Calculated properties

LDA run on IrPdCuGa (F-43m) finished: average DOS within approximately ±0.2 eV of the Fermi level = 0.345 states/eV per atom, average vF = 5.698 10⁵ m/s
HSE06 run on ordered MgS0.5Se0.5 (R-3m), +0.5% biaxial strain in the (0001) plane finished: calculated energy band gap = 2.90 eV
SCAN+rVV10 run on aluminum nitride (Fm-3m), +2.4% biaxial strain in the (001) plane finished: energy relative to the unstrained structure = 13.69 meV atom⁻¹, half-trace of the in-plane stress tensor (compression negative) = 11.00 GPa
r2SCAN run on Y2InN (C2/m) finished: calculated energy band gap = 0.00 eV